compound	space group	system	functional	size of cubic forces relative to harmonic forces in per cent for classical thermal motion	100 × τ_4ph⁻¹/τ_total⁻¹ for heat-carrying modes	off-diagonal contribution to lattice thermal conductivity in percent
Ga1 P3 Sr3	No. 64	at 600 K	r²SCAN+rVV10	27	10	20
NiU3O10	P-1	at 300 K	r²SCAN+U	15	7	7
Cr1 Ge2 La6 S14	No. 1	at 300 K	r2SCAN	18	11	15
Cl3 O6 Pr3 W1	No. 176	at 600 K	r2SCAN	20	9	23
nickel metavanadate	No. 15	at 300 K	r²SCAN+U	16	25	15
B4 K1 Li3 O8	No. 148	at 300 K	r2SCAN	13	14	22
mazorite (tribarium phosphate)	-	at 300 K	r2SCAN	15	16	11
F2 O1 Se1 Tb2	No. 176	at 300 K	r2SCAN	16	5	11